DFT results

Calculations on Hf2TaInC (P4/mmm) with SCAN yield a formation enthalpy of -0.44 eV per atom.
Calculations on LaNi2Ga2 (I4/mmm) (on the lattice of LaAg2Ga2) with r2SCAN yield a theoretical bandgap of 0.00 eV.
Calculations on Mo2PtNi (Pmmm) with PBEsol yield a lowest zone-centre optic mode frequency (negative when imaginary) of 125.4 1/cm, a λ_ep of 0.435 and an electron mean free path at 300 K of 6.829 nm.
With r2SCAN, we obtain for YLiO2 (P63/mmc) an average electron effective mass of 0.53 m_e.
With SOGGA, we obtain for Au3NbSe2Te2 (Cmm2) an average electron effective mass of 0.27 m_e.
With PBEsol, we obtain for Ni3Sn (P63/mmc) (+0.8% biaxial strain in the (0001) plane) a lowest zone-centre optic mode frequency (negative when imaginary) of 98.87 1/cm.
Experiment gives Li2ZrCl6 (phase not stated) a density of 2.5 g/cm³ (298 K). With HSE06+D3, we obtain for Li2ZrCl6 (R-3) a mass per unit volume of 2.526 g/cm3, an average distance from each atom to its closest neighbor of 2.487 Å, an a-axis lattice constant of 6.343 Å, a lattice parameter c of 17.99 Å and a ⟨d_NN⟩ (Li site, 6-fold coordination) of 2.561 Å.
Calculations on CaPtAs2O8 (C2/m) (+1% biaxial strain in the (001) plane) with r2SCAN yield a lowest zone-centre optic mode frequency (negative when imaginary) of 64.92 1/cm, a mean high-frequency relative permittivity of 3.972 and a direction-averaged n(0) of 1.993.